Simulation summary

## interstitial H near the a-Al2O3/a-In3GaZn2O8 interface, host a-In3GaZn2O8, depth from interface 1: 5.3 Å, bonded neighbors: 1 O at q = +1, 1 In and 1 Zn at q = -1
HISS results
remark: one site in one model; one charge is only metastable; the same calculation in HSE06 missed its lab check
+1/-1 CTL referenced to the VBM of amorphous In3GaZn2O8: 4.10 eV

## O-vacancy defect near the interface of an amorphous HfO2 film on amorphous In3GaZn2O8, 0.5 Å deep in the a-In3GaZn2O8 layer measured from interface 1, bonded to 1 Ga, 1 Hf and 1 Zn
HISS results
remark: one site in one model; the glass itself may hold the carrier; a lower structure may be missing; the same calculation in HSE06 missed its lab check
+2/0 CTL referenced to the VBM of amorphous In3GaZn2O8: 2.32 eV